First-principles data

Within r²SCAN+rVV10, a sheet of Mo2SSe2Te (Cm) (4 layers) is found to have a theoretical smallest direct gap of 0.912 eV.
Sr2GeO4 (Fddd) was studied in HSE, where its theoretical smallest direct gap equals 5.352 eV.